DFT results

crystal; symmetry; case; functional; WF [eV]
TiV₂C₂(112̄0) surface; R3̄m, #166; 5.9 Å film; r2SCAN+D3(BJ); 3.56